Simulation summary

orthorhombic Cu2NiCo (Imm2), ε_[001] = -1.5%, uniaxial
functional: PBEsol
unit cell dimension a: 2.481 Å
cell parameter along the b axis: 8.311 Å
c lattice constant: 4.221 Å
density ρ: 9.337 g/cm3
⟨d_NN⟩: 2.448 Å
distance from nickel to the closest atom in its first coordination shell: 2.448 Å

rhombohedral WNb2Ta2C5 (R-3m)
functional: PBEsol
unit cell dimension a: 3.129 Å
c lattice constant: 38.26 Å
density ρ: 12.15 g/cm3
⟨d_NN⟩: 2.202 Å
distance from niobium to the closest atom in its first coordination shell: 2.215 Å
maximum first-shell bond length around niobium: 2.234 Å

NaBaNbBiO6 (F-43m), at 4 GPa
functional: r2SCAN
unit cell dimension a: 8.296 Å
density ρ: 6.493 g/cm3
⟨d_NN⟩: 2.182 Å
distance from barium to the closest atom in its first coordination shell: 2.935 Å
maximum first-shell bond length around barium: 2.935 Å
relative volume change: -2.623 %

monoclinic Ni2GeSi (P21/m)
functional: PBE
unit cell dimension a: 5.293 Å
cell parameter along the b axis: 3.407 Å
c lattice constant: 5.765 Å
density ρ: 6.967 g/cm3
⟨d_NN⟩: 2.317 Å
cell angle beta (conventional cell): 90.02 °

8H-ZnS, under biaxial strain of -1% in the (0001) plane
functional: PBEsol
unit cell dimension a: 3.750 Å
c lattice constant: 24.94 Å
density ρ: 4.263 g/cm3
⟨d_NN⟩: 2.308 Å
distance from sulfur to the closest atom in its first coordination shell: 2.308 Å
maximum first-shell bond length around sulfur: 2.320 Å
measured: unstrained ZnS (8H, P63mc): a = 3.82, c = 24.96 Å; unstrained ZnS (phase not stated): density 4.06 g/cm³ (298 K)

tetragonal PbYPS (P4/mmm), under biaxial strain of -1.5% in the (001) plane
functional: PBE
unit cell dimension a: 4.046 Å
c lattice constant: 5.863 Å
density ρ: 6.213 g/cm3
⟨d_NN⟩: 2.861 Å
distance from yttrium to the closest atom in its first coordination shell: 2.861 Å
maximum first-shell bond length around yttrium: 2.932 Å

corundum-type In2O3, under biaxial strain of -1.5% in the (0001) plane
functional: PBEsol
unit cell dimension a: 5.435 Å
c lattice constant: 14.79 Å
density ρ: 7.309 g/cm3
⟨d_NN⟩: 2.119 Å
distance from oxygen to the closest atom in its first coordination shell: 2.119 Å
maximum first-shell bond length around oxygen: 2.248 Å
measured: unstrained In2O3 (α, corundum, R-3c): a = 5.487, c = 14.51 Å, density 7.3115 g/cm³

Co4Pd (Immm)
functional: PBE
unit cell dimension a: 2.586 Å
cell parameter along the b axis: 3.533 Å
c lattice constant: 13.02 Å
density ρ: 9.549 g/cm3
⟨d_NN⟩: 2.441 Å